Simulation summary

Rb3KCu4O4 (space group No. 44) was studied in PBEsol (remark: doubtful), where its harmonic average of the effective mass of holes over crystal directions equals 0.740 mₑ. Within revM06, HfZrO4 (space group Cmmm) (at 3 GPa) is found to have a calculated minimum direct band gap of 7.447 eV. Mg5GaSn (space group No. 123) was studied in HSE06, where its average DOS within approximately ±0.2 eV of the Fermi level equals 0.241 states/eV per atom. Within r2SCAN, LaSc3N4 (space group No. 187) is found to have a calculated E_gap of 0.0 eV. Ag2Pd3Sn2 (space group No. 160) was studied in r2SCAN+D3(BJ), where its calculated E_gap equals 0.0 eV. Within PBEsol, Ga4AlSbAs4 (space group No. 160) is found to have a lowest optical phonon frequency at Γ (imaginary shown as negative) of 37.38 cm⁻¹. Al6P4AsSb (space group P3m1) was studied in r2SCAN, where its calculated minimum direct band gap equals 0.801 eV. Y2FeZnC (space group P4/mmm) (+3.6% uniaxial strain along [110]) was studied in r2SCAN, where its volume equals 18 Å³/atom. CdHg2MgTe4 (space group No. 82) was studied in MACE-MPA-0 (machine-learned potential), where its bulk modulus K equals 35 GPa. ScTiCu (space group No. 129) was studied in HSE06, where its volume equals 18 Å³/atom. Within r2SCAN+D3(BJ), Bi4Se4I3Cl (space group No. 8) is found to have a volume of 34 Å³/atom. Within LDA, K2PbSe2O8 (space group No. 166) is found to have a volume of 14 Å³/atom.